Calculated properties

the reaction Mo(HN(CH3)2)(N(CH3)2)2(NH2)* → Mo(N(CH3)2)2(NH2)* + HN(CH3)2* on Mo/N-terminated β-Mo2N(001) was studied in r²SCAN+rVV10//rev-vdW-DF2 (remark: the same calculation in rev-vdW-DF2 missed its lab check; may include the slab's own magnetism; the program warned about an electronic state; only an estimate, as no saddle converged), where its Ea from the adsorbed reactant equals 0.66 eV.